At the harmonic transition-state theory on optB88-vdW//rev-vdW-DF2 level, the reaction Me-amd* + O* → CH3NC(CH3)NCH2* + OH* on Ru(10-15) (Me-amd: N,N'-dimethylacetamidinate) (remark: the same calculation in rev-vdW-DF2 missed its lab check on barriers) shows a log₁₀(k1/s⁻¹), forward step, per site with θ = 1 for each adsorbed reactant, T = 200 °C of -4.4, a log₁₀(k1/s⁻¹), forward step, per site with θ = 1 for each adsorbed reactant, T = 300 °C of -1.5, a log₁₀(k1/s⁻¹), forward step, per site with θ = 1 for each adsorbed reactant, T = 400 °C of 0.5 and a log10 of the reverse rate constant in s⁻¹ at 300 °C, per site at unit coverages of 0.4.